| Formula | Case | Theory | Remark | Result |
|---|---|---|---|---|
| gas-phase ion-pair formation e⁻ + Te(NH2)(NEt2) → Te(NH2)⁻ + NEt2⁺ (rearranged) + e⁻ | - | r2SCAN-D4//ωB97X-D3(BJ) | not checked against measurements | thermodynamic energy threshold E$_{thr}$ at 0 K 5.33 eV |
| SiH$_2$Cl$_2$ on clean Re(0001) | molecular adsorbate, areal density 0.95 nm⁻² | rev-vdW-DF2 | partly dissociated, with a bond stretched by over 18%; at best metastable, as a reacted form is lower in r2SCAN+rVV10 | shortest bond length between an Si atom of the adsorbate and an Re atom of the surface 2.44 Å |